Computed values

Calculations on the initial uptake of HfCl4 after the inhibitor acetylacetone (enol) (100 Pa; a layer with a one-molecule gap in each cell wherever it stays) on pair of bare Cu(111) and, as its reference, amorphous SiO2 with 4.1 OH/nm² (precursor supplied at 10 Pa) with transition-state theory on r2SCAN+rVV10 (no better than guessing on published processes) (remark: this method missed its lab check on sticking probabilities; first steps on ideal surfaces, not a film's selectivity; one patch of a glass that a learned potential made; the slab has a lower form; this approach missed its lab check on selectivity; uptake on Cu(111) may be too high) yield a log10 of the uptake rate on Cu(111) over that on SiO2 (150 °C) of 0.0, a log10 of the uptake rate on Cu(111) over that on SiO2 (250 °C) of 0.0 and a log10 of the uptake rate on Cu(111) over that on SiO2 (350 °C) of 0.0.